1. alpha-gallium nitride, sulfur substituting for nitrogen complexed with cadmium substituting for gallium (S_N–Cd_Ga), charge +1, spin 1/2, about C1 symmetry, nucleus: Ga with 4 N at 1.93 to 1.95 Å, 1.95 Å from the atom with the most spin, the higher in isotropic coupling's size of 2 such: r2SCAN on HSE06 geometries e²qQ/h for ⁶⁹Ga 7.23 MHz, integrated spin magnetization in the atom's Voronoi volume -0.004 electrons
2. bare C54-TiSi2(001), surface Ti atom (bonded to 8 Si, and to Cl of the adsorbate; 0.1 Å above the adsorbate-free surface's top heavy atom; one of 2 alike) beside reacted PCl3 (split into P (on Si and Ti) and 3 × Cl (on Ti)), coverage 0.64 per nm²: RPBE ΔSCF on r2SCAN+rVV10 geometries (remark: its lab check passed, but had no case like this; the thin slab distorts; the surface is metastable, as it has a lower form; other products may be lower) Ti 2p3/2 binding energy shift relative to the substrate peak 0.81 eV
3. rutile TiO2 [P42/mnm], Cr on Ti's site, charge 0, spin 1, about C2 symmetry, nucleus: Ti with 6 O at 1.92 to 2.05 Å, 3.52 Å from the atom with the most spin, mean of 4 alike: PBEsol on HSE06 geometries (remark: hardly checked against measurements for such a metal) ⁴⁷Ti isotropic hyperfine coupling constant -0.88 MHz, ⁴⁷Ti anisotropic hyperfine coupling b (A∥ = a + 2b) -0.22 MHz
4. the fourth transition state in the aqueous cleavage of the Si-Si bond of SiH3-SiH3 (a cluster model of silicon) by F⁻, 4 further explicit waters, etchant at 1 mol/L, associative path; at this point: H transfer: ωB97M-V/SMD//B3LYP-D4 intrinsic atomic orbital partial charge on the central silicon atom 1.05 e, IAO partial charge of the leaving silicon atom -0.08 e
5. O-precovered Ru(0001) (0.25 ML, hcp sites, 2×2), surface O atom (bonded to 3 Ru, and to Hf of the adsorbate; 0.3 Å above the adsorbate-free surface's top heavy atom) beside reacted Hf(MeCp)2Me(OMe) (split into C13H17HfO (on O) and CH3 (on Ru)), coverage = 0.57/nm2: RPBE ΔSCF on r2SCAN+rVV10 geometries (remark: its lab check passed, but had no case like this; other products may be lower) EB(O 1s) (EF = 0, calibrated to one experimental line) 530.53 eV
6. m-hafnium oxide, nitrogen substituting for oxygen complexed with calcium substituting for hafnium (N_O–Ca_Hf), charge 0, spin 1/2, on the O site with 3 Hf at a mean 2.08 Å, about C1 symmetry, nucleus: O with 3 Hf at 2.05 to 2.12 Å, 2.53 Å from the atom with the most spin: r2SCAN on HSE06 geometries (remark: in a test radical the isotropic part was over 25% off the all-electron value) ¹⁷O Fermi contact term -8.67 MHz, A_dip(¹⁷O) (A∥ = A_iso + 2A_dip) -5.90 MHz
7. In-Ga-Zn oxide (amorphous, 2:1:2 metal atomic ratio), In atom (bonded to 5 O; 2.79 Å from the defect) at interstitial H (charge -1; as a hydroxyl; nearest metals Zn at 2.5 Å, In at 2.7 Å, In at 2.8 Å, In at 3.0 Å and Zn at 3.1 Å): HSE06 on r2SCAN geometries (remark: such values missed their lab check, which had only other elements; a learned potential made the glass; metals trap two of the electrons, and in HSE06 such forms are almost never as stable as charge +1; includes a lasting rearrangement of the glass) nuclear quadrupole interaction constant C_Q(¹¹⁵In) 301 MHz
8. C-type yttrium oxide, chlorine substituting for oxygen (Cl_O), charge 0, spin 1/2, about C1 symmetry, nucleus: O with 4 Y at 2.22 to 2.30 Å, 4.24 Å from the atom with the most spin: r2SCAN on HSE06 geometries eQV_zz/h at the ¹⁷O nucleus -0.72 MHz, integrated spin magnetization in the atom's Voronoi volume 0.042 electrons
9. ZrSiO4 [I41/amd], interstitial Mo, with the pure elements as reservoirs: rev-vdW-DF2 with HSE06 band edges (remark: a lower state may be missing; not checked against measurements) formation energy with the Fermi level at midgap 5.01 eV, q minimizing the formation energy E_f(q) at EF = Eg/2 above the VBM 2 e
10. aqueous HO2⁻ oxidation of Si–H in SiH(NH2)2-H, a hydrogen-rich nitride or polysilazane cluster model, stepwise oxidation mechanism, 3 additional explicit waters, etchant concentration 1 mol/L: LC-ωPBE-D3(BJ)/SMD//B3LYP-D4 (remark: this method missed its lab check; probably overstates the barrier, as another protonated group would leave first) Δ‡G at 25 °C (greatest increase from the reactants or any preceding local minimum) 94.0 kJ/mol, log10 k (Eyring, per bond, k in s⁻¹, 25 °C, 1 M etchant) -3.7
11. a-In-Zn-O (cation ratio In:Zn = 1:3), In atom (bonded to 6 O; 3.54 Å from the defect) at an O vacancy with one H 3.4 Å away (charge -1; as H on metal; the missing O was bonded to 4 Zn; the metals nearest to the vacant site are In at 1.8 Å, Zn at 1.9 Å, Zn at 1.9 Å, Zn at 2.7 Å and Zn at 3.1 Å): LAK on r2SCAN geometries (remark: such values missed their lab check, which had only other elements; a learned potential made the glass; it may ionize in a larger cell; metals trap two of the electrons, and in HSE06 such forms are almost never as stable as charge +1) nuclear quadrupole interaction constant C_Q(¹¹⁵In) -206 MHz
12. OsAl [#221], platinum substituting for aluminum (Pt_Al): RPBE on r2SCAN geometries (remark: not checked against measurements) defect formation energy of dissolved Pt, chemical potentials fixed by bulk Pt and bulk Al 1.66 eV
13. slab model of the monoclinic HfO2 (001) surface (P21/c, free-standing, 6 cation layers), 2 × 1 lateral supercell, no passivation, Lu_Hf ×2 and V_O ×1 per 53 Å² cell, dopants in the outermost cation plane: PBEsol on r2SCAN+rVV10 geometries (remark: not checked against measurements) ΔE_sol for host + bixbyite Lu2O3 → Lu-doped host + monoclinic HfO2 -0.104 eV per Lu, dopant-induced shift in the vacuum-level step ΔE_vac (dopant side minus far side) -0.41 eV
14. In-Ga-Zn oxide (amorphous, 2:3:1 metal atomic ratio), O atom (bonded to 3 Ga at 1.86 to 1.94 Å), defect-free, melt-quenched sample 4: r2SCAN with semicore states (remark: such values missed their lab check; a learned potential made the glass) ¹⁷O quadrupolar coupling constant C_Q 6.30 MHz
15. bare cubic TaN(100), distorted, reaction BH3 → BH2* + H* (dissociative adsorption), surface supercell of 1.54 nm²: transition-state theory on r2SCAN+rVV10 (remark: this method missed its lab check on barriers; its electronic state is in doubt; the ideal slab's distortion is peculiar to this cell) log10 k (s⁻¹) for barrier crossing from the adsorbed state, 100 °C 3.8, log10 k (s⁻¹) for barrier crossing from the adsorbed state, 200 °C 5.9, log10 k (s⁻¹) for barrier crossing from the adsorbed state, 300 °C 7.2, log10 k (s⁻¹) for barrier crossing from the adsorbed state, 400 °C 8.2
16. zinc-blende Si0.5Ge0.5 [#216], rhenium substituting for silicon (Re_Si), an ordered alloy, charge 0, spin 1/2, about D2d symmetry, nucleus: Ge with 4 Si at 2.40 Å, 6.05 Å from the atom with the most spin, mean of 4 alike: DD-PBE0 on HSE06 geometries integrated spin magnetization in the atom's Voronoi volume -0.002 electrons
17. sapphire (alumina), oxygen vacancy complexed with lanthanum substituting for aluminum (V_O–La_Al), spin-polarized, total moment 1 μB at charge state +3 and 0 μB at charge state +2: HSE06 total mass-weighted distortion ΔQ (+3/+2) 1.61 amu^½ Å, maximum ionic displacement between the +3 and +2 charge states 0.16 Å
18. ordered Hf0.5Zr0.5O2 [#7], yttrium substituting for zirconium complexed with nitrogen substituting for oxygen (Y_Zr–N_O), polar orthorhombic phase, Hf and Zr in alternate (001) planes, charge 0, on the O site with 2 Hf at 2.04 to 2.13 Å and 1 Zr at 2.17 Å, atom: Hf with 6 O at 2.05 to 2.21 Å and 1 N at 2.14 Å, 2.1 Å from the defect: HSE06 ΔSCF on r2SCAN geometries (remark: such values missed their lab check, which had only other elements; the frozen core may make Hf's shifts 10 to 20% too large) Hf 4f core-electron binding energy shift (ΔCEBE) relative to the pristine lattice -0.36 eV
19. hydroxylated α-cristobalite SiO2(101) (single silanols, 4.9 OH/nm²), band of the symmetric C-H stretch of CH3 bonded to C (mixed with the symmetric C-H stretch of CH2 bonded to C and N; 2 modes per cell) at the reacting site after the step O-H* + SiMe3(NEt2) → O-SiMe2(NEt2)* + CH4, simulation cell of 1.6 nm²: PBEsol (remark: not checked against measurements; the product may have lower forms) IR intensity per cell with the field normal to the surface 9.5 km/mol
20. Ge(110) surface with each topmost Ge atom bonded to one H atom, etch step (*Ge)(*GeH)2GeI + HI(g) → (*GeH)2GeI2 + *GeH (HI breaking the Ge-Ge back bond), in-plane cell area of 1.36 nm²: transition-state theory on r2SCAN+rVV10 (remark: this method missed its lab check on barriers; other bonds change too) log10 of the elementary-step rate per free surface site in s⁻¹ from the gas at p = 1 Torr and T = 25 °C -26.5, log10 of the elementary-step rate per free surface site in s⁻¹ from the gas at p = 1 Torr and T = 250 °C -13.7, log10 of the elementary-step rate per free surface site in s⁻¹ from the gas at p = 1 Torr and T = 600 °C -6.7, log₁₀ of the surface reaction rate constant k (s⁻¹) from the adsorbed state at 25 °C -20.0, log₁₀ of the surface reaction rate constant k (s⁻¹) from the adsorbed state at 250 °C -6.1
21. a free-standing (101) film of 6 cation layers cut from anatase (I41/amd) TiO2, 2×1 cell, bare, doped with 1 Be for Ti and 1 O vacancy per 39 Å² cell, dopants in the second cation layer: r2SCAN on r2SCAN+rVV10 geometries (remark: not checked against measurements) solution energy (taking up wurtzite BeO and giving off rutile TiO2) 2.116 eV per Be, dopant-induced shift in the vacuum-level step ΔE_vac (dopant side minus far side) 0.59 eV
22. amorphous In-Ga-Zn oxide (In:Ga:Zn = 1:3:2), O atom (bonded to 1 In, 1 Ga and 2 Zn; 2.79 Å from the defect) at an O vacancy with one H 2.1 Å away (charge -1; as H on metal; the missing O was bonded to 1 In, 1 Ga and 1 Zn; the metals nearest to the vacant site are Zn at 1.5 Å, Ga at 1.6 Å, In at 2.4 Å, Ga at 3.1 Å and Zn at 3.3 Å): r2SCAN (remark: such values missed their lab check; a learned potential made the glass; the structure isn't a minimum in HSE06; metals trap two of the electrons, and in HSE06 such forms are almost never as stable as charge +1) ¹⁷O quadrupolar coupling constant C_Q 1.52 MHz, EFG asymmetry parameter η 0.48
23. W2N (ditungsten nitride) [#141], isolated [110] nanowire with a diameter of 0.78 nm, made, 24-atom W16N8 repeat unit: PBEsol on rescaled r2SCAN geometries (remark: partly reconstructed from the ideal cut; functionals differ widely on its moments; its moments gain little, and may vanish with more k-points) N(EF) 0.498 states/(eV atom)
24. reaction Sc(Me-amd)Cp2* → Sc(Me-amd)(Cp)* + (Cp)* on Al/Sc-terminated Al3Sc(111) precovered with 10.3 Sc per nm², 2.03 nm² cell, Me-amd: N,N'-dimethylacetamidinate: RPBE//rev-vdW-DF2 (remark: the program warned about an electronic state; an adsorbate's ring lies on the surface, and has nearly left its metal; an adsorbed state may be short-lived; it may split as it lands; the path may rise further; only an estimate, as no saddle converged) activation energy from the adsorbed reactant 0.03 eV